Computed values

We ran PBEsol on a neutral selenium antisite on the sulfur site (site 2 of 3) in monoclinic Sn₂PtS₃Se₃ in Cm (36 atoms per supercell, pure elements as reference) (remark: doubtful: it includes the strain energy of another functional's geometry) and found that its formation enthalpy is 0.13 eV.